DFT results

At the LAK on r²SCAN geometries level, an O atom (bonded to 1 In, 1 Ga and 1 Zn; 1.60 Å from the defect) at interstitial H (charge +1; as a hydroxyl; nearest metals Zn at 2.2 Å, Ga at 2.4 Å, Zn at 2.4 Å, In at 2.6 Å and In at 2.8 Å) in amorphous indium gallium zinc oxide with an atomic ratio of In:Ga:Zn = 2:1:1 (remark: such values missed their lab check; a learned potential made the glass) shows a ¹⁷O C_Q of 3.12 MHz. At the LAK on r²SCAN geometries level, an O atom (neighbours Ga at 1.92 Å (which has 4 O), In at 2.15 Å (5 O), Ga at 2.18 Å (5 O), In at 2.19 Å (5 O); 2.5 Å from the defect) at an O vacancy (charge +2; the missing O was bonded to 1 In and 2 Ga; nearest metals In at 2.2 Å, Ga at 2.7 Å, Ga at 2.8 Å, In at 3.3 Å and Ga at 3.5 Å) in amorphous indium gallium zinc oxide with an atomic ratio of In:Ga:Zn = 1:4:1 (remark: such values missed their lab check; a learned potential made the glass; the sign means little, as η is near 1) shows a ¹⁷O C_Q of -3.38 MHz and an EFG asymmetry parameter η of 0.91. According to r²SCAN, an O atom (bonded to 3 In; 3.42 Å from the defect) at an O vacancy (charge 0; the missing O was bonded to 2 In and 1 Ga; nearest metals In at 1.7 Å, In at 1.8 Å, Ga at 2.2 Å, Ga at 2.9 Å and In at 3.4 Å) in amorphous InGaZnO4 of low density (5.24 g/cm³) (remark: such values missed their lab check; a learned potential made the glass) has a ¹⁷O C_Q of 5.68 MHz and an EFG asymmetry parameter η of 0.74. According to r²SCAN with semicore states, an O atom (bonded to 1 In and 2 Ga at 1.87 to 2.10 Å) in amorphous In-Ga-O with In:Ga = 1:1 (quenched sample no. 4, free of defects) (remark: such values missed their lab check; a learned potential made the glass) has a ¹⁷O C_Q of 6.40 MHz. At the LAK on r²SCAN geometries level, an O atom (bonded to 2 In and 1 Zn; 3.23 Å from the defect) at interstitial H (charge -1; as H on metal; nearest metals Zn at 1.7 Å, In at 1.9 Å, Zn at 2.6 Å, Zn at 2.8 Å and Zn at 3.2 Å) in amorphous In-Zn-O with In:Zn = 1:3 (remark: such values missed their lab check; a learned potential made the glass; usually not the lowest form at this charge) shows a ¹⁷O C_Q of 2.94 MHz. At the HSE06 on r²SCAN geometries level, an O atom (bonded to 2 In, 1 Ga and 1 Zn; 2.92 Å from the defect) at interstitial H (charge -1; as H on metal; nearest metals Zn at 1.8 Å, In at 1.9 Å, Zn at 2.4 Å, In at 3.3 Å and Zn at 3.4 Å) in amorphous In-Ga-Zn oxide (In:Ga:Zn = 2:1:2) (remark: such values missed their lab check; a learned potential made the glass; usually not the lowest form at this charge) shows a ¹⁷O C_Q of -2.18 MHz. According to LAK on r²SCAN geometries, an O atom (bonded to 1 In and 3 Zn; 2.79 Å from the defect) at an O vacancy holding one H (charge -1; as H on metal; the missing O was bonded to 1 In, 1 Ga and 1 Zn; nearest metals Ga at 2.0 Å, In at 2.1 Å, Zn at 2.4 Å, In at 3.2 Å and Zn at 3.5 Å) in amorphous In-Ga-Zn oxide (In:Ga:Zn = 1:1:4) (remark: such values missed their lab check; a learned potential made the glass; it may ionize in a larger cell; metals trap two of the electrons, and in HSE06 such forms are almost never as stable as charge +1) has a ¹⁷O C_Q of -0.63 MHz. At the r²SCAN level, an O atom (bonded to 4 In; 2.60 Å from the defect) at interstitial H (charge +1; as a hydroxyl; nearest metals In at 2.7 Å, In at 2.7 Å, In at 2.8 Å, In at 2.8 Å and In at 2.9 Å) in amorphous indium gallium zinc oxide with an atomic ratio of In:Ga:Zn = 10:1:1 (remark: such values missed their lab check; a learned potential made the glass) shows a ¹⁷O C_Q of -1.72 MHz and an EFG asymmetry parameter η of 0.34. At the HSE06 on r²SCAN geometries level, an O atom (bonded to 2 In and 2 Ga at 1.94 to 2.22 Å) in amorphous In-Ga-O with In:Ga = 2:1 (quenched sample no. 1, free of defects) (remark: such values missed their lab check; a learned potential made the glass) shows a ¹⁷O C_Q of -2.20 MHz. According to HSE06 on r²SCAN geometries, an O atom (bonded to 3 In and 1 Zn; 2.69 Å from the defect) at interstitial H (charge -1; as a hydroxyl; nearest metals Ga at 2.3 Å, In at 2.5 Å, Ga at 2.6 Å, In at 2.8 Å and Ga at 2.9 Å) in amorphous indium gallium zinc oxide with an atomic ratio of In:Ga:Zn = 1:2:1 (remark: such values missed their lab check; a learned potential made the glass; it may ionize in a larger cell; metals trap two of the electrons, and in HSE06 such forms are almost never as stable as charge +1; includes a lasting rearrangement of the glass) has a ¹⁷O C_Q of 2.69 MHz. At the r²SCAN level, an O atom (bonded to 2 Ga; 1.95 Å from the defect) at interstitial H (charge +1; as a hydroxyl; nearest metals Ga at 2.6 Å, Zn at 2.6 Å, Ga at 2.6 Å, Ga at 2.9 Å and Ga at 3.3 Å) in amorphous indium gallium zinc oxide with an atomic ratio of In:Ga:Zn = 2:3:1 (remark: such values missed their lab check; a learned potential made the glass; the sign means little, as η is near 1) shows a ¹⁷O C_Q of -4.89 MHz and an EFG asymmetry parameter η of 0.94. According to r²SCAN, an O atom (bonded to 1 In and 3 Zn; 3.40 Å from the defect) at an O vacancy (charge +2; the missing O was bonded to 2 In, 1 Ga and 1 Zn; nearest metals In at 2.0 Å, Zn at 2.2 Å, Ga at 2.3 Å, In at 2.7 Å and Zn at 3.3 Å) in amorphous indium gallium zinc oxide with an atomic ratio of In:Ga:Zn = 1:3:6 (remark: such values missed their lab check; a learned potential made the glass; includes a lasting rearrangement of the glass) has a ¹⁷O C_Q of -2.10 MHz and an EFG asymmetry parameter η of 0.49. At the r²SCAN with semicore states level, an O atom (bonded to 3 Ga at 1.80 to 2.04 Å) in amorphous form of Ga2O3 (quenched sample no. 3, free of defects) (remark: such values missed their lab check; a learned potential made the glass) shows a ¹⁷O C_Q of 5.59 MHz. At the HSE06 on r²SCAN geometries level, an O atom (bonded to 1 In and 2 Ga; 2.62 Å from the defect) at an O vacancy holding one H (charge -1; as H on metal; the missing O was bonded to 2 In and 2 Ga; nearest metals In at 1.5 Å, Zn at 1.7 Å, In at 2.3 Å, Ga at 2.8 Å and Ga at 3.7 Å) in amorphous indium gallium zinc oxide with an atomic ratio of In:Ga:Zn = 4:2:3 (remark: such values missed their lab check; a learned potential made the glass; metals trap two of the electrons, and in HSE06 such forms are almost never as stable as charge +1; the sign means little, as η is near 1) shows a ¹⁷O C_Q of -4.15 MHz. At the r²SCAN level, an O atom (bonded to 4 Zn at 1.91 to 2.03 Å) in amorphous In-Zn-O with In:Zn = 1:1 (quenched sample no. 1, free of defects) (remark: such values missed their lab check; a learned potential made the glass) shows a ¹⁷O C_Q of 1.16 MHz and an EFG asymmetry parameter η of 0.88. According to HSE06 on r²SCAN geometries, an O atom (bonded to 2 Ga and 2 Zn; 2.96 Å from the defect) at an O vacancy (charge +2; the missing O was bonded to 2 Ga and 2 Zn; nearest metals Ga at 2.1 Å, Zn at 2.4 Å, Zn at 2.8 Å, Ga at 3.0 Å and Zn at 3.4 Å) in amorphous Ga-Zn oxide (Ga:Zn = 1:2) (remark: such values missed their lab check; a learned potential made the glass; includes a lasting rearrangement of the glass) has a ¹⁷O C_Q of -3.26 MHz. According to LAK on r²SCAN geometries, an O atom (bonded to 2 In and 1 Ga; to 1 In and 2 Ga without the defect; 2.31 Å from the defect) at interstitial H (charge -1; as a hydroxyl; nearest metals Ga at 2.5 Å, In at 2.6 Å, Ga at 2.6 Å, In at 2.8 Å and Ga at 2.9 Å) in amorphous In-Ga oxide (In:Ga = 1:2) (remark: such values missed their lab check; a learned potential made the glass; metals trap two of the electrons, and in HSE06 such forms are almost never as stable as charge +1; includes a lasting rearrangement of the glass) has a ¹⁷O C_Q of 6.18 MHz. According to LAK on r²SCAN geometries, an O atom (bonded to 1 In, 1 Ga and 1 Zn at 1.82 to 2.09 Å) in amorphous indium gallium zinc oxide with an atomic ratio of In:Ga:Zn = 1:1:2 (quenched sample no. 6, free of defects) (remark: such values missed their lab check; a learned potential made the glass) has a ¹⁷O C_Q of 4.31 MHz. At the HSE06 on r²SCAN geometries level, an O atom (bonded to 1 In and 3 Zn; 3.42 Å from the defect) at an O vacancy holding two H (charge 0; as two H on metals; the missing O was bonded to 4 In; nearest metals In at 2.3 Å, In at 2.6 Å, In at 2.6 Å, In at 2.8 Å and Zn at 3.0 Å) in amorphous In-Zn-O with In:Zn = 1:2 (remark: such values missed their lab check; a learned potential made the glass) shows a ¹⁷O C_Q of 1.77 MHz. According to HSE06 on r²SCAN geometries, an O atom (bonded to 3 In and 1 Zn at 2.01 to 2.29 Å) in amorphous indium gallium zinc oxide with an atomic ratio of In:Ga:Zn = 5:1:6 (quenched sample no. 2, free of defects) (remark: such values missed their lab check; a learned potential made the glass) has a ¹⁷O C_Q of 2.13 MHz. According to r²SCAN, an O atom (of a hydroxyl; neighbours Zn at 2.02 Å (which has 4 O), Ga at 2.14 Å (6 O), In at 2.28 Å (5 O); H at 0.972 Å; 0.97 Å from the defect) at interstitial H (charge +1; as a hydroxyl; nearest metals Zn at 2.4 Å, Zn at 2.5 Å, Ga at 2.6 Å, Zn at 2.7 Å and In at 2.7 Å) in amorphous indium gallium zinc oxide with an atomic ratio of In:Ga:Zn = 1:3:2 (remark: such values missed their lab check; a learned potential made the glass) has a ¹⁷O C_Q of -6.29 MHz and an EFG asymmetry parameter η of 0.42. At the LAK on r²SCAN geometries level, an O atom (bonded to 2 Ga and 2 Zn; to 2 Ga and 1 Zn without the defect; 2.44 Å from the defect) at an O vacancy holding two H (charge 0; as two H on metals; the missing O was bonded to 2 Ga and 1 Zn; nearest metals Ga at 1.8 Å, Zn at 1.9 Å, Ga at 2.2 Å, Zn at 3.2 Å and Ga at 3.2 Å) in amorphous Ga-Zn-O with Ga:Zn = 1:1 (remark: such values missed their lab check; a learned potential made the glass) shows a ¹⁷O C_Q of 2.09 MHz. At the HSE06 on r²SCAN geometries level, an O atom (bonded to 2 In and 1 Zn; 3.78 Å from the defect) at an O vacancy (charge 0; the missing O was bonded to 3 In; nearest metals In at 1.6 Å, In at 2.0 Å, In at 2.3 Å, In at 3.6 Å and In at 3.6 Å) in amorphous In-Zn oxide (In:Zn = 2:1) (remark: such values missed their lab check; a learned potential made the glass; it may ionize in a larger cell) shows a ¹⁷O C_Q of 5.33 MHz. According to HSE06 on r²SCAN geometries, an O atom (bonded to 3 Ga at 1.85 to 1.99 Å) (the higher in coupling of 2 such) in amorphous Ga-Zn oxide (Ga:Zn = 5:1) (defect-free, quenched sample 1) (remark: such values missed their lab check; a learned potential made the glass) has a ¹⁷O C_Q of 6.00 MHz. According to LAK on r²SCAN geometries, an O atom (bonded to 4 In; 3.47 Å from the defect) at an O vacancy (charge 0; the missing O was bonded to 4 In; nearest metals In at 1.6 Å, In at 1.8 Å, In at 2.4 Å, In at 2.5 Å and In at 3.7 Å) in amorphous form of In2O3 (remark: such values missed their lab check; a learned potential made the glass; the sign means little, as η is near 1) has a ¹⁷O C_Q of -2.56 MHz. According to HSE06 on r²SCAN geometries, an O atom (bonded to 3 Zn; 3.19 Å from the defect) at an O vacancy holding one H (charge -1; as H on metal; the missing O was bonded to 4 Zn; nearest metals Zn at 1.7 Å, Zn at 2.1 Å, Zn at 2.2 Å, Zn at 2.7 Å and Ga at 3.1 Å) in amorphous Ga-Zn-O with Ga:Zn = 1:5 (remark: such values missed their lab check; a learned potential made the glass; it may ionize in a larger cell; metals trap two of the electrons, and in HSE06 such forms are almost never as stable as charge +1) has a ¹⁷O C_Q of 4.48 MHz. According to r²SCAN with semicore states, an O atom (bonded to 3 In and 1 Ga at 2.02 to 2.30 Å) in amorphous In-Ga-O with In:Ga = 3:1 (quenched sample no. 3, free of defects) (remark: such values missed their lab check; a learned potential made the glass) has a ¹⁷O C_Q of 1.88 MHz. At the HSE06 on r²SCAN geometries level, an O atom (bonded to 3 In and 1 Zn; 3.72 Å from the defect) at interstitial H (charge -1; as a hydroxyl; nearest metals Ga at 2.4 Å, In at 2.6 Å, In at 2.7 Å, Zn at 3.3 Å and In at 3.6 Å) in amorphous indium gallium zinc oxide with an atomic ratio of In:Ga:Zn = 3:1:2 (remark: such values missed their lab check; a learned potential made the glass; it may ionize in a larger cell; metals trap two of the electrons, and in HSE06 such forms are almost never as stable as charge +1) shows a ¹⁷O C_Q of 4.35 MHz. According to HSE06 on r²SCAN geometries, an O atom (neighbours Ga at 1.85 Å (which has 4 O), Ga at 1.90 Å (3 O), Ga at 1.90 Å (4 O); 2.47 Å from the defect) at an O vacancy holding one H (charge +1; as H on metal; the missing O was bonded to 3 Ga; nearest metals Ga at 1.8 Å, Ga at 2.0 Å, Ga at 2.3 Å, Ga at 3.3 Å and Zn at 3.4 Å) in amorphous Ga-Zn-O with Ga:Zn = 2:1 (remark: such values missed their lab check; a learned potential made the glass) has a ¹⁷O C_Q of 6.02 MHz and an EFG asymmetry parameter η of 0.13. According to LAK on r²SCAN geometries, an O atom (bonded to 2 In and 1 Zn; 2.99 Å from the defect) at an O vacancy holding one H (charge -1; as H on metal; the missing O was bonded to 2 In and 2 Zn; nearest metals Ga at 1.6 Å, In at 1.6 Å, Zn at 2.1 Å, Ga at 3.2 Å and Zn at 3.4 Å) in amorphous In-Ga-Zn oxide (In:Ga:Zn = 3:1:1) (remark: such values missed their lab check; a learned potential made the glass; it may ionize in a larger cell; metals trap two of the electrons, and in HSE06 such forms are almost never as stable as charge +1; the sign means little, as η is near 1) has a ¹⁷O C_Q of -3.09 MHz. According to HSE06 on r²SCAN geometries, an O atom (bonded to 4 In; 2.94 Å from the defect) at interstitial H (charge -1; as a hydroxyl; nearest metals In at 2.6 Å, In at 2.7 Å, In at 2.8 Å, In at 2.9 Å and In at 2.9 Å) in amorphous In-Zn-O with In:Zn = 5:1 (remark: such values missed their lab check; a learned potential made the glass; it may ionize in a larger cell; metals trap two of the electrons, and in HSE06 such forms are almost never as stable as charge +1; includes a lasting rearrangement of the glass) has a ¹⁷O C_Q of 2.25 MHz. According to r²SCAN with semicore states, an O atom (bonded to 2 Ga and 1 Zn at 1.83 to 1.94 Å) in amorphous indium gallium zinc oxide with an atomic ratio of In:Ga:Zn = 2:2:1 (quenched sample no. 2, free of defects) (remark: such values missed their lab check; a learned potential made the glass) has a ¹⁷O C_Q of 5.07 MHz.